Bi₂YInO₆ in Pc; TPSSh; 50th-percentile optical transition energy 7.196 eV
In₄N₂PAs in Pmm2, S_P, 1/4 substitution; HSE06; theoretical gap between the highest occupied and lowest unoccupied levels 0.000 eV
Ca₂SCl₂ in R-3m; r2SCAN+D3(BJ); formation energy -2.67 eV per atom
ordered Cd₀.₅Hg₀.₅Sn₀.₅Si₀.₅P₂ in Ama2; PBEsol; mixing enthalpy with respect to Ama2 Hg₂SnSiP₄ and Ama2 Cd₂SnSiP₄ 0.961 meV/atom
MoCo₄Pt in F-43m, neutral Mo_Pt, 24-atom simulation cell; r2SCAN-L; average DOS within approximately ±0.4 eV of the Fermi level 1.218 states/eV per atom; spin polarization around the Fermi energy -42.63 %; total spin moment per cell 24.96 μB; maximum spin magnetic moment on a single atom 1.612 μB
CsLi2H6N3 in Cmcm, P substituting for N (5-fold site), 1 in 12; PBEsol+D3(BJ) (remark: doubtful: it includes the strain energy of another functional's geometry); substitution energy 1.23 eV
CaIrInGa₂Al in Pmma; r2SCAN+SOC; average DOS within approximately ±0.4 eV of the Fermi level 0.258 states/eV per atom
TiIrRhGa in I-4m2, Zr_Ti, 1/8 substitution; PBEsol; length of lattice vector a 4.077 angstrom; length of lattice vector c 6.819 angstrom; average of the 12 shortest interatomic distances from the doping site 2.778 angstrom; volumetric strain based on volume per atom 1.302 %
TaMoS₃Te in Pm, As_S (site 1 of 6), 1/12 substitution; rVV10; substitution energy 1.81 eV
Nb₂CSb in R-3m, (11-20) slab, 9.8 Å thick film; PBEsol; average DOS within approximately ±0.2 eV of the Fermi level 0.807 states/eV per atom
Li4MoO5 in P-1, P substituting for O (site 2 of 5), 1 in 20; r2SCAN; theoretical widest gap in the density of states around E_F 0.916 eV; theoretical gap between the highest occupied and lowest unoccupied levels 0.766 eV
SrBe2N2 in I4/mcm; r2SCAN+rVV10; formation energy -1.27 eV per atom